[DFT (r2SCAN)] Sc3InN4 (C2/m), C2/m-ordered, unlike-pair fraction 42%: energy relative to the C2/m ordering with 46% unlike pairs = -6.714 meV per atom
[MACE-MPA-0 (machine-learned potential)] Ta3WC4 (P2/m): energy relative to the C2/m ordering with 46% unlike pairs = 13.02 meV per atom